Task: estimate the DFT-PBEsol result for Ag2PtSc in P4/mmm.
Answer: θ_D from elastic constants 208.1 K

Task: estimate the GFN1-xTB (tight binding) result for Ru.
Answer: θ_D from elastic constants 478.8 K
Experimentally, Ru (P63/mmc) has a Debye temperature of 600 K (hexagonal, approximate).

Task: estimate the DFT-r2SCAN result for AgAu in I41/amd (started as I41/amd).
Answer: θ_D from elastic constants 183.4 K

Q: What does DFT-PBEsol give for AlPTe2Se2 in P1?
A: The θ_D from elastic constants is 176.4 K.

Q: What does DFT-PBEsol give for RhW in Pmma?
A: The θ_D from elastic constants is 433.3 K.

Q: What does DFT-r2SCAN give for Y2S2Te in P-3m1?
A: The θ_D from elastic constants is 263.7 K.

Task: estimate the DFT (LDA) result for Na2CsCl3 in P-3m1.
Answer: θ_D from elastic constants 231.4 K

Q: What does DFT (LDA) give for MoCrV2 in P4/mmm?
A: The θ_D from elastic constants is 445.0 K.